Calculated properties

Formula, Space group, Case, Method, Calculated Eg (direct) [eV]
Ag₂MgSiTe₄, #121, "(1 0 0) slab, 15.7 Å film", HSE06 hybrid DFT, 1.190